The (10-12) surface of LiCu3 (P63/mmc) was studied in GGA-PBEsol, where its surface energy per unit area equals 1.39 J/m². A (110) slab of Nb6I13F (#20) was studied in r²SCAN+rVV10, where its surface energy per unit area equals 0.21 J/m². A (101) slab of ordered In0.5Ga1.5S3 (#7) was studied in r²SCAN+rVV10 (remark: may be polar), where its surface energy per unit area equals 0.62 J/m². A (10-11) slab of Pd8BrF15 (#146) was studied in r²SCAN, where its surface energy per unit area equals 0.57 J/m². Within r²SCAN, the (010) surface of Li3CuHgZnSnSiS8 (P1) is found to have a surface energy per unit area of 0.25 J/m². A (110) slab of Sr3B2N4 (#221) was studied in r²SCAN (remark: may be polar), where its surface energy per unit area equals 1.25 J/m². The (001) surface of NaSbSe2 (C2/c) was studied in r²SCAN+rVV10, where its surface energy per unit area equals 0.32 J/m². A (102) slab of ordered Hg0.5Zn0.5Se0.75S0.25 (#5) was studied in r²SCAN, where its surface energy per unit area equals 0.32 J/m². Within r²SCAN, the (101) surface of AgCu2PSe4 (I-42m) is found to have a surface energy per unit area of 0.31 J/m². Within r²SCAN, a (2-1-12) slab of Y6Nb3C8 (#162) is found to have a surface energy per unit area of 1.06 J/m². A (10-10) slab of ScGa2Al (#164) was studied in r²SCAN, where its surface energy per unit area equals 1.18 J/m². The (101) surface of Y2Cu2O5 (Pna21) was studied in r²SCAN+U+rVV10 (remark: may be polar), where its surface energy per unit area equals 1.46 J/m². The (100) surface of NaLaTa2O7 (Imma) was studied in r²SCAN, where its surface energy per unit area equals 1.21 J/m². Within r²SCAN, the (310) surface of ScTi5N4 (C2/m) is found to have a surface energy per unit area of 1.69 J/m². Within r²SCAN, a (321) slab of Sc4P3 (#220) is found to have a surface energy per unit area of 1.38 J/m². The (031) surface of Ti3V5Co8Cu3Si8 (Pmm2) (no spin) was studied in r²SCAN (remark: may be polar), where its surface energy per unit area equals 2.48 J/m². A (100) slab of InO (#139) was studied in r²SCAN, where its surface energy per unit area equals 0.77 J/m². Within r²SCAN, the (001) surface of K15Ga7Al8O28(NH2)F3 (P1) is found to have a surface energy per unit area of 0.67 J/m². A (211) slab of Sr2CoAlO6 (#225) was studied in r²SCAN, where its surface energy per unit area equals 1.07 J/m². The (102) surface of stannite Cu2HgSiTe4 (I-42m) was studied in r²SCAN, where its surface energy per unit area equals 0.35 J/m². Within r²SCAN, a (302) slab of AcPt2As2 (#62) (remark: perhaps lowered by a distortion) is found to have a surface energy per unit area of 0.89 J/m². Within r²SCAN, a (110) slab of Ta2Co5Rh (#123) is found to have a surface energy per unit area of 2.71 J/m². A (111) slab of RhBi4 (#70) was studied in r²SCAN+rVV10, where its surface energy per unit area equals 0.34 J/m². Within r²SCAN, a (10-11) slab of Nb2O3 (#167) is found to have a surface energy per unit area of 0.78 J/m². The (001) surface of K3WAsSe3 (Pnma) was studied in r²SCAN, where its surface energy per unit area equals 0.22 J/m². Within r²SCAN, a (210) slab of K3NbO3(O2) (#62) is found to have a surface energy per unit area of 0.38 J/m². A (20-25) slab of Y2ReIr3 (#166) was studied in r²SCAN, where its surface energy per unit area equals 2.16 J/m². Within r²SCAN, a (011) slab of LiCu15InB15S32 (#1) is found to have a surface energy per unit area of 0.40 J/m². The (2-10) surface of LiCrF6 (P-1) was studied in r²SCAN+U+rVV10, where its surface energy per unit area equals 0.18 J/m². A (10-12) slab of TiAuAl (#194) was studied in r²SCAN, where its surface energy per unit area equals 1.52 J/m². A (101) slab of Tb5Ag2Sb (#69) was studied in r²SCAN+rVV10 (remark: perhaps lowered by a distortion), where its surface energy per unit area equals 1.14 J/m². Within r²SCAN, a (010) slab of BeZnGe2As4 (#7) is found to have a surface energy per unit area of 0.95 J/m².